First-principles data

Compound & System & Method & Remark & Result \\
\hline
amorphous SiO2 with 4.1 OH per nm² & etch step (*O)SiF3 + HF(g) → *OH + SiF4(g) (HF breaking the last Si-O back bond; once the site has reacted with 2 HF), at a site where one Si atom starts bonded to F at 1.56, F at 1.57, F at 1.57, O at 1.60 Å, 1.45 nm² cell & transition-state theory on ωB97M-V//r2SCAN+rVV10 with a CCSD(T) cluster correction & r2SCAN+rVV10 missed its lab check on barriers; a lower path may exist; one patch of a glass that a learned potential made; one site of one small amorphous model; the surface is metastable, as it has a lower form & log10 of the unimolecular rate constant in s⁻¹ at 25 °C, adsorbed state to transition state -12.2; log10 of the unimolecular rate constant in s⁻¹ at 250 °C, adsorbed state to transition state -1.8; log10 of the unimolecular rate constant in s⁻¹ at 600 °C, adsorbed state to transition state 3.8 \\
β-Si$_3$N$_4$(0001) slab covered with 6.0 F/nm² and 6.0 NH/nm² & etch step (*N)SiF3 + HF(g) + NH3(g) → *NH + NH3(g) + SiF4(g) (HF breaking the last Si-N back bond, with NH3 as the proton's relay; once the site has reacted with 2 HF), 1.50 nm² supercell & transition-state theory on RPBE//r2SCAN+rVV10 & r2SCAN+rVV10 missed its lab check on barriers; this method's largest rise lies between other states & log10(k/s⁻¹) at 25 °C, from an intermediate -2.5; log10(k/s⁻¹) at 250 °C, from an intermediate 4.1 \\